First-principles data

compound, symmetry, case, theory, remark, result
CaLuCo2Ge2, C2/m, -, N12, -, density of states within about 0.4 eV of the Fermi level 0.821 states/eV per atom
HfTiWSn, P4mm, -, HSE06, -, volume 18 Å³/atom
NaPt2Se3, R-3m, -, r²SCAN, -, formation energy -0.7 eV/atom
Hf4Al2CN, P-3m1, -, r²SCAN, -, lattice constant a 3.224 Å; lattice constant c 14.28 Å; density 10.26 g/cm³; mean distance to the nearest neighbour 2.423 Å
Ni2As, Fm-3m, -, MACE-MPA-0 (machine-learned potential), -, bulk modulus 153 GPa
delafossite AgAlO2, R-3m, +1.6% biaxial strain in the (0001) plane, PBEsol, -, lowest optical phonon at the zone centre (negative if imaginary) 101.1 cm⁻¹; mean lattice thermal conductivity at 300 K 35.06 W/(m K); lattice thermal conductivity across the c axis at 300 K 34.20 W/(m K); lattice thermal conductivity along the c axis at 300 K 36.79 W/(m K); mean lattice thermal conductivity at 300 K with a single isotope of each element 35.42 W/(m K)
YCuInAl4, P4/mmm, -, r²SCAN, -, density 4.725 g/cm³; mean distance to the nearest neighbour 2.696 Å; lattice constant a 4.365 Å; lattice constant c 6.922 Å; mean distance from the Cu site to its 8 nearest neighbours 2.554 Å
Rb2PdH6, Fm-3m, -, PET-OMat-S+D3(BJ) (machine-learned potential), -, longitudinal speed of sound in a polycrystal 2.854 km/s; transverse speed of sound in a polycrystal 1.505 km/s; elastic Debye temperature 196.6 K
Co8SiGe3, Pm-3m, -, PBEsol, doubtful, magnetic moment 0.1 μB/atom
Sc2Zn, I4/mmm, on the lattice of Hf2Zn, r²SCAN, -, "resistivity times mean free path, ρλ (in the basal plane) 21.18 10⁻¹⁶ Ω m²; resistivity times mean free path, ρλ (along c) 13.76 10⁻¹⁶ Ω m²"
SiTe, Cmc21, -1% biaxial strain in the (010) plane, MN12-SX, -, calculated smallest direct gap 1.234 eV
TiSi2C3, P3m1, "+1% biaxial strain in the (10-10) plane, other dimensions held", RS-DDH, -, calculated smallest direct gap 1.786 eV
Rb3TeH, Pm-3m, -, HSE06, -, formation energy -0.7 eV/atom
Sc2MnFeAu8, I4/mmm, -, PET-OMat-S (machine-learned potential), -, bulk modulus 121 GPa
In4Sb3P, Cm, "+2% uniaxial strain along [001], other dimensions held", AM05, -, calculated band gap 0.0 eV
Mg6IrPd2, P-3m1, -, PBEsol, -, resistivity at 300 K 10 μΩ cm
TlCu3SeS, C2/m, -, PET-OMat-S (machine-learned potential), -, volume 19 Å³/atom
InGa3AlN5, Imm2, -, r²SCAN+D4, -, volume 12 Å³/atom
PbZn3Te4, P-43m, -, TPSSh, -, calculated band gap 0.5 eV
BaPb2F6, Immm, -, PBEsol, -, bulk modulus 71 GPa
ScTaO4, C2/c, on the lattice of YTaO4, PBEsol, -, mean distance to the nearest neighbour 1.979 Å; mean distance from the Sc site to its 8 nearest neighbours 2.348 Å
Ba2AlO3Br, P4/nmm, -, r²SCAN, -, density 5.480 g/cm³; mean distance to the nearest neighbour 2.324 Å; lattice constant a 3.938 Å; lattice constant c 16.79 Å; mean distance from the Al site to its 5 nearest neighbours 1.958 Å
Sn2ZrSiO6, R3, -, rVV10, -, lowest optical phonon at the zone centre (negative if imaginary) 109.0 cm⁻¹
Sr6Ir3Zn2Cd, Cm, -, PBEsol, -, formation energy -0.2 eV/atom
Zr2Ge, I4/mcm, -, r²SCAN+SOC, -, formation energy -0.8 eV/atom
SrCu2In2, I4/mmm, on the lattice of SrIr2In2, HSEsol, -, calculated band gap 0.0 eV
SbInF6, R-3, -, EV93, -, calculated smallest direct gap 3.887 eV
HfPdNi2Ge2, P4mm, +2% biaxial strain in the (001) plane, PET-OMat-S (machine-learned potential), -, "energy relative to the unstrained cell 5.160 meV/atom; mean in-plane stress, positive in tension 2.691 GPa"
cubic Cs2NaFeCl6, -, +0.75% shear strain between [001] and [110], PBEsol, -, lowest optical phonon at the zone centre (negative if imaginary) 45.76 cm⁻¹
Hg3MgSSe3, Pm, -, PET-OMat-S (machine-learned potential), -, elastic Debye temperature 165.2 K
LiAgCl2, I-42d, -, SevenNet-l3i5+D3(BJ) (machine-learned potential), -, volume 22 Å³/atom
ZrSc7Sb4, I-42m, -, r²SCAN, -, density 5.326 g/cm³; mean distance to the nearest neighbour 2.956 Å; lattice constant a 5.975 Å; lattice constant c 15.60 Å; mean distance from Sc to its 5 nearest neighbours 3.005 Å; mean distance from Zr to its 5 nearest neighbours 3.000 Å